Computed values

With r2SCAN+rVV10//rev-vdW-DF2, we obtain for the reaction MoO(OH)Cl₂* + H* → MoOCl₂* + H₂O* on the Mo(111) surface (remark: the same calculation in rev-vdW-DF2 missed its lab check; the saddle is only one stage's, and another may be higher; DFT didn't follow the whole path) a transition-state energy relative to the separately adsorbed reactants of 2.06 eV.
With PBE0-D3(BJ)//ωB97X-D3(BJ), we obtain for the product complex of the gas-phase reaction CH3CH2SH + Si(OCH3)(OSiH3)3 → Si(OH)(OSiH3)3 + CH3CH2SCH3 (singlet; second reactant: a molecular model of a methoxy group; surface modeled: silica) (remark: not checked against measurements) a ΔH_298 with respect to the isolated reactants of -84.8 kJ mol⁻¹.